## monoclinic LuSc₃N₂O₃ (space group Cm)
r2SCAN results
average distance between Lu and its 3 nearest neighbours: 2.171 Å
average distance between Sc and its 3 nearest neighbours: 2.099 Å

## monoclinic Lu₂Sc₂N₂O₃ (space group Cm)
r2SCAN results
average distance between Lu and its 3 nearest neighbours: 2.179 Å
average distance between Sc and its 3 nearest neighbours: 2.103 Å